{"compound": "Ni3PtO6", "space_group": "R3", "method": "PBEsol", "atomic volume [A^3/atom]": 10}
{"compound": "Sn2PbZnP3Sb", "space_group": "P1", "system": "biaxially strained by +1% in the (100) plane, cell otherwise fixed", "method": "GAM", "remark": "without LO-TO splitting", "ω_max(Γ) [1/cm]": 306}
{"compound": "AgKC2", "space_group": "P4/mmm", "method": "PBEsol", "atomic volume [A^3/atom]": 23}
{"compound": "CuAu-ordered InCuS2", "system": "+3% (110) biaxial strain", "method": "HSE06", "out-of-plane strain normal to (110) [%]": -3.902}
{"compound": "AlW", "space_group": "Pmma", "method": "RPA@r2SCAN", "formation energy [eV/atom]": 0.1}
{"compound": "spinel Mg2GeO4", "system": "-1.5% axial strain in the [001] direction", "method": "BLYP", "calculated band gap E_g [eV]": 3.0, "observed": "Mg2GeO4 (spinel, Fd-3m): optical gap = 5.1 eV (film, spectroscopic ellipsometry)"}
{"compound": "GaPtHf", "space_group": "P-6m2", "method": "PET-OMat-S (machine-learned potential)", "atomic volume [A^3/atom]": 17}
{"compound": "In4S4TeSe", "space_group": "Imm2", "method": "r2SCAN+D3(BJ)", "formation energy [eV/atom]": -0.7}
{"compound": "Co4Si", "space_group": "I4/m", "system": "uniaxial strain ∥ [001]: -1.5%, transverse dimensions constant", "method": "MACE-MPA-0 (machine-learned potential)", "frequency of the lowest Γ-point optical mode (negative values denote imaginary frequencies) [1/cm]": 175.8}
{"compound": "Ba2LaTaO6", "space_group": "R-3", "method": "r²SCAN", "remark": "without LO-TO splitting", "ω_max(Γ) [1/cm]": 785}
{"compound": "GaIrCaBa", "space_group": "R3m", "method": "TM", "DOS within ~0.2 eV of E_F [states/eV per atom]": 0.835}
{"compound": "AlIrFeTa", "space_group": "F-43m", "method": "LDA", "atomic volume [A^3/atom]": 14}